Simulation summary

Calculations on trigonal PtVS₂Se₂ (space group No. 156) with HSE06+D3(BJ) yield a density of electronic states g(E) within roughly 0.2 eV on either side of the Fermi level of 0.109 states/eV per atom, a degree of spin polarisation around EF of 93.80 % and a highest spin moment of any atom of 1.323 μB.
With rVV10, we obtain for hexagonal SnNbS₂Se₂ (space group No. 187) (at 2 GPa) a density of electronic states g(E) within roughly 0.2 eV on either side of the Fermi level of 0.601 states/eV per atom.
Calculations on L12 Rh₃Nb (-3% biaxial strain in the (111) plane) with MS0 yield a density of electronic states g(E) within roughly 0.2 eV on either side of the Fermi level of 0.410 states/eV per atom, a mean Fermi speed of 6.192 10⁵ m/s, an E_strain of 58.43 meV per atom and a mean in-plane normal stress in the tension-positive convention of -22.89 GPa.
Calculations on orthorhombic Ag₃CaSi₂ (space group No. 65) (on the lattice of CaAg3Ga2) with optB88-vdW yield a density of electronic states g(E) within roughly 0.2 eV on either side of the Fermi level of 0.371 states/eV per atom.